compound  case  functional  remark  equilibrium trap charge state with E_F at E_v of a-In₂O₃ [e]  charge state of lowest formation energy at the conduction band minimum of amorphous In₂O₃ [e]
near-interfacial V_O defect containing 2 added Cl atoms, a-HfO₂ on a-In₂O₃  0.6 Å deep in a-In₂O₃, measured from interface 1  hybrid DFT (HSE06)  one site in one model; shallow levels aren't counted; includes a wider rearrangement of the stack  2  0.00